With HSE06, we obtain for tetragonal Mg<sub>4</sub>K<sub>2</sub>Cs<sub>2</sub>Sb<sub>3</sub>As (space group I4mm) a harmonic mean of the directional hole effective masses of 0.518 mₑ, a shear modulus (VRH average) of 12.24 GPa, an aggregate Young's modulus Y (VRH) of 30.04 GPa, a CsKMg<sub>2</sub>Sb<sub>2</sub>–CsKMg<sub>2</sub>As<sub>2</sub> mixing energy (P4mm endmembers as reference) of 10.13 meV per atom, a polycrystalline Poisson's ratio ν (Hill average) of 0.228 and a v<sub>L</sub> (polycrystal) of 3.096 km/s.